monoclinic Cu2O(SO4) (space group No. 15); HSE06; mean altermagnetic spin-splitting energy calculated with the HSE06 hybrid functional 0.067 eV
tetragonal Cr(OH)Cl2·H2O (space group No. 80); a test of r²SCAN+U's magnetic order (no splitting calculated) (remark: not an altermagnet); mean altermagnetic spin-splitting energy calculated with the HSE06 hybrid functional 0.000 eV
tetragonal Ba2Ni2PdO5 (space group No. 119); HSE06; mean altermagnetic spin-splitting energy calculated with the HSE06 hybrid functional 0.051 eV
Co2O(SO4) (space group C2/m); a test of r²SCAN's magnetic order (no splitting calculated); mean altermagnetic spin-splitting energy calculated with the HSE06 hybrid functional 0.000 eV
monoclinic Mn(SO4)F (space group No. 15); a test of r²SCAN+U's magnetic order (no splitting calculated) (remark: not an altermagnet); mean altermagnetic spin-splitting energy calculated with the HSE06 hybrid functional 0.000 eV
grattarolaite (Fe3O3(PO4)); a test of r²SCAN+U's magnetic order (no splitting calculated); mean altermagnetic spin-splitting energy calculated with the HSE06 hybrid functional 0.000 eV